Computed values

[optB86b-vdW] monolayer GaSe-type AlS on a polar monolayer of α-In2Se3-type Ga2S3, 1×1 on 1×1 cells, the polar layer strained to fit, as the polar layer's dipole switches from away from GaSe-type AlS to toward it (remark: not checked against measurements): (E_final − E_initial)/A = 0.50 meV Å⁻², change in the electrostatic potential step ΔV (vacuum above minus vacuum below) = 2.859 V, change in the conduction band offset (GaSe-type AlS's edge minus the polar layer's) = -1.482 eV, change in the mean electrostatic potential at GaSe-type AlS's atoms relative to the polar layer's = 1.403 V
[rev-vdW-DF2//r2SCAN+rVV10] clean GaAs(110), reaction AsH3(g) → AsH2* + H* (dissociative adsorption; AsH2 goes to the Ga atom and H to the N atom) at two bonded surface atoms (bare Ga and bare N), 1.35 nm² cell (remark: r2SCAN+rVV10 missed its lab check on barriers): forward reaction barrier from the adsorbed state = 0.80 eV, transition-state energy relative to the separated reactants = 0.27 eV, reverse activation energy = 1.91 eV
[hybrid DFT (HSE06)] Si, Au–Li complex (Au_Si–Li_i), charge -1, spin 1/2, about C1 symmetry, nucleus: Au with 4 Si at 2.35 to 2.44 Å and 1 Li at 2.44 Å, part of the defect, 2.44 Å from the atom with the most spin: N↑ − N↓ in the atom's Voronoi cell = 0.189 electrons, spin-up minus spin-down s occupation in the atom's PAW sphere = -0.001 electrons, p-orbital spin population in the atom's PAW sphere = 0.071 electrons, d contribution to the site's PAW-sphere spin magnetisation = 0.061 electrons
[B3LYP-D4/C-PCM] second transition state of F⁻ attack on the SiO2 model cluster Si(OH)2F-OSi(OH)3 in aqueous solution (Si–O cleavage pathway), 4 further explicit waters, etchant at 1 mol/L, associative path; at this point: Si-O breaks: Si-O bond distance (bond to the leaving group) = 2.562 Å, magnitude of the imaginary frequency ν‡ = 68 cm^-1
[HISS] N on O's site with added H near the interface of amorphous Al2O3 on amorphous InGaZnO4, 2.7 Å into the amorphous Al2O3 from interface 1 (remark: one site in one model; shallow levels aren't counted; the passivant doesn't stay bonded at the defect; includes a wider rearrangement of the stack; a more oxidized form may be more stable; its depth differs with its charge): lowest-formation-energy charge state with the Fermi level at the valence band edge of amorphous InGaZnO4 = 6 e, stable charge state with the Fermi level at the conduction band minimum of a-InGaZnO4 = 0.00 e
[DD-r2SCAN] wurtzite ZnO [P63mc], C on O's site, net spin 1 μB at charge +3 and 0 μB at charge +2, in a metastable form at charge +3 (remark: one charge is never the lowest (negative U); such values missed their lab check): vertical emission energy for radiative electron capture at charge state +3 = 0.80 eV, vertical optical ionization energy, electron to the conduction band, initial charge state +2 = 2.93 eV, classical (Franck-Condon) emission energy for radiative hole capture at charge +2 = 0.42 eV, vertical photoionization energy for hole emission from charge state +3 = 2.55 eV
[HSE06-D3(BJ)//r2SCAN+rVV10] hydroxylated m-HfO2(-111) surface with 2.3 nm⁻² terminal and 2.3 nm⁻² bridging OH, reaction O-H* + ZnCl2 → O-ZnCl* + HCl (first ligand exchange), 1.31 nm² cell (remark: r2SCAN+rVV10 missed its lab check on barriers): barrier height ΔE‡ referenced to the adsorbed reactant state = 2.38 eV, transition-state energy relative to the separated reactants = -0.29 eV, reverse energy barrier from the product state before desorption = 0.06 eV
[RPBE on r2SCAN geometries] VN [P-6m2, no. 187], Os diffusion by exchange with a vacancy, on N's site, paired with a vacancy of N (remark: the same calculation in r2SCAN missed its lab check): E_a for diffusion at constant c_v = 1.82 eV
[DFT-PBEsol] (101) surface of α-cristobalite SiO2 with 4.9 Q³ silanols/nm², band of the bend of OH bonded to Hf and Si (mixed with the Si-O stretch of OH bonded to Si; bend of OH bonded to Si; 2 modes per cell) at the reacting site before the step Hf-O-H* + Zr(NMe2)4 → Hf-O-Zr(NMe2)3* + HNMe2 (earlier: HfCl4 binds at O-H and loses Cl as HCl, then H2O replaces the grafted group's Cl with OH, releasing HCl (three times)), 1.6 nm² cell (remark: not checked against measurements): per-cell infrared absorption intensity for light polarized normal to the surface = 210 km/mol
[rev-vdW-DF2] single S_ad on clean W2N(001) (β-Mo2N type, tetragonal) (remark: not checked against measurements; the surface is metastable, as it has a lower form): adsorption energy relative to the free atom (negative = bound) = -6.054 eV
[r2SCAN-D4/SMD//B3LYP-D4 with no outer waters and a literature proton hydration energy] aqueous acid–base equilibrium [Ca(SO4)(H2O)7] ⇌ [Ca(SO4)(OH)(H2O)5]⁻ + H⁺ + H2O, ligand, in any protonation state: sulfate (remark: the same calculation in ωB97M-V/SMD missed its lab check; the method's mean absolute error on like measurements is 4.0 log units): ionisation constant pKa at 25 °C = 14.8
[DFT (r2SCAN)] monoclinic ZrO2 [P21/c], Au on Zr's site, net spin 1 μB at charge -2 and 0 μB at charge -3, in a metastable form at charge -2 (remark: it has rearranged away from the named sites; one vibration describes it poorly; such values missed their lab check): Huang–Rhys factor on the q = -2 potential energy surface, starting from the q = -3 structure = 74, effective harmonic phonon energy of the q = -2 potential energy curve in the -2/-3 configuration coordinate diagram = 16 meV, Huang–Rhys factor on the q = -3 potential energy surface, starting from the q = -2 structure = 75, effective harmonic phonon energy of the q = -3 potential energy curve in the -2/-3 configuration coordinate diagram = 19 meV
[DFT (LDA)] Sc-doped m-HfO2 (P21/c), 6.25 cat% Sc, with 1.56% compensating O vacancies, clamped to the polar phase's (111) plane at -2% biaxial strain, in its own lowest orientation, one quasi-random Hf30Sc2O63 cell (remark: not checked against measurements; the monoclinic phase is strongly distorted): energy referenced to the polar Pca21 film = 14.5 meV per formula unit
[HSE06 on r2SCAN geometries] amorphous InGaZnO_x (In/Ga/Zn molar ratio 2/3/1), Zn atom (bonded to 5 O; to 4 O without the defect; 2.46 Å from the defect) at interstitial H (charge -1; as a hydroxyl; nearest metals Ga at 2.3 Å, Zn at 2.5 Å, Zn at 2.8 Å, Ga at 2.9 Å and In at 2.9 Å) (remark: such values missed their lab check; a learned potential made the glass; it may ionize in a larger cell; metals trap two of the electrons, and in HSE06 such forms are almost never as stable as charge +1): ⁶⁷Zn quadrupolar coupling constant C_Q = 23.1 MHz
[r2SCAN ΔSCF on r2SCAN+rVV10 geometries] Si0.5Ge0.5(100)-p(2×2) (clean, asymmetric-dimer model), O atom (bonded to 2 Si of the surface) of reacted O2 (split into O (on Si) and O (on Ge and Si)), coverage 0.82 per nm² (remark: not checked against measurements; one random arrangement of the alloy; other products may be lower): shift in O 1s core ionisation energy relative to oxygen attached to 2 H in H2O gas = -4.09 eV, initial-state component of the O 1s binding energy shift with respect to O coordinated by 2 H atoms in gaseous H2O = 0.27 eV, O 1s final-state shift (screening part only) vs. O bonded to 2 H in H2O(g) = -4.36 eV
[DFT-PBEsol] a 2-atom Mg cluster on bare MgO(100), lowest form found, unreacted with the surface (remark: the same calculation in r2SCAN+rVV10 missed its lab check): E_b = [n E_adatom/slab − E_cluster/slab − (n − 1) E_slab]/n = 0.05 eV, single-atom removal energy, referenced to an isolated adatom on the surface = 0.09 eV, per-atom energy with the bulk metal as zero = 1.20 eV, binding energy per atom relative to free atoms (positive = bound) = 0.51 eV
[r2SCAN+rVV10] bare Pt(111) facet, reaction MoOCl4 → MoOCl3* + Cl* (dissociative adsorption), 1.07 nm² cell (remark: its electronic state is in doubt; the path was followed in a higher electronic state): change in the product's energy relative to the separated reactants on including ZPE = 0.00 eV
[DFT-PBEsol] TiSi2 [Fddd], randomly placed Al atoms on Si sites, 11.9 per 100 lattice sites, or 18% of the Si sites: density = 4.03 g/cm^3, ΔV/V_0 vs. the defect-free crystal with equal site count (uncertainty ≥ 0.5 percentage points) = 3.3 %
[r2SCAN-D4/SMD//B3LYP-D4 with no outer waters] aqueous [GeF3(OH)2]⁻/[GeF3]⁻ redox couple (reduction consumes 2 H⁺ and 2 e⁻ and releases 2 H2O) (remark: the same calculation in ωB97M-V/SMD missed its lab check; the method's mean absolute error on like measurements is 0.26 V): standard reduction potential E° versus the standard hydrogen electrode = -0.20 V
[DFT (r2SCAN)] amorphous gallium-zinc oxide (2:1 Ga:Zn), O atom (bonded to 3 Ga; to 2 Ga and 1 Zn without the defect; 2.11 Å from the defect) at an O vacancy (charge +2; the missing O was bonded to 3 Ga; nearest metals Ga at 1.9 Å, Ga at 1.9 Å, Ga at 2.1 Å, Ga at 3.2 Å and Zn at 3.5 Å) (remark: such values missed their lab check; a learned potential made the glass; includes a lasting rearrangement of the glass): ¹⁷O quadrupole coupling C_Q (eQV_zz/h) = 4.54 MHz, quadrupolar asymmetry = 0.78
[HSE06 ΔSCF on r2SCAN geometries] amorphous In-Ga-Zn oxide (In:Ga:Zn = 3:2:1), O atom (of those within 4 Å) whose 1s level changes most at an O vacancy holding one H (charge -1; with two electrons trapped on metals) (remark: not checked against measurements; a learned potential made the glass; most sites may ionize in a larger cell; some sites include a lasting rearrangement of the glass; most sites are probably less stable than at charge +1): site-to-site variation (1σ) in the O 1s core-level shift across 32 sites = 0.50 eV
[hybrid DFT (HSE06)] N replacing O near the interface of an amorphous HfO2 layer on amorphous In3GaZn2O8, 0.5 Å into the amorphous HfO2 from interface 1, at a site bonded to 2 Hf + 1 In + 1 Zn (remark: one site in one model): net magnetic moment (spin only) in charge state +5 = 0.00 Bohr magnetons, shortest bond distance from the N atom, to a neighbouring O, charge state +5 = 1.223 Å, intrinsic atomic orbital (IAO) partial charge of N in charge state +5 = 0.34 e
[HSE06 on r2SCAN geometries] amorphous-phase In2O3, O atom (bonded to 3 In; 2.80 Å from the defect) at interstitial H (charge -1; as a hydroxyl; nearest metals In at 2.6 Å, In at 2.7 Å, In at 2.9 Å, In at 3.2 Å and In at 3.2 Å) (remark: such values missed their lab check; a learned potential made the glass; metals trap two of the electrons, and in HSE06 such forms are almost never as stable as charge +1; includes a lasting rearrangement of the glass): ¹⁷O quadrupole coupling C_Q (eQV_zz/h) = 6.16 MHz
[r2SCAN molecular dynamics] InGaZnO4, recoiling O atom, layered, Ga/Zn-ordered structure, axes b < a < c, bonded to 3 In and 1 Zn, 182-atom cell at 0 K, kicked about 3° off [100], 60° from pointing at a bonded neighbour, on a line that passes 0.9 Å from the In atom 3.9 Å ahead (remark: this method missed its lab check in oxides; may depend on the k-points and the cell's size): displacement threshold T_d for residual damage of any type = 13.7 eV, displacement threshold T_d for generating any Frenkel pair = 13.7 eV